With transition-state theory on optB88-vdW//r2SCAN+rVV10, we obtain for the reaction O-H* + MoCl5 → O-MoCl4* + HCl at a full inhibitor layer of CF3C2H4SH (bound by CF3C2H4SH + OH* → C3H4SF3* + H2O; 2.7 per nm²) on amorphous Al2O3 surface with an OH density of 7.2 nm⁻² (A = 1.11 nm², P = 10 Pa) (remark: not checked against measurements; an unconfirmed saddle; one patch of a glass that a learned potential made; other bonds change too; the slab has a lower form; with estimated vibrations) a log10 of the site-normalized net reaction rate in s⁻¹ at 250 °C, with competing channels neglected of -5.4, a log10 of the site-normalized net reaction rate in s⁻¹ at 400 °C, with competing channels neglected of -2.4 and a log10 of the site-normalized net reaction rate in s⁻¹ at 550 °C, with competing channels neglected of -2.4.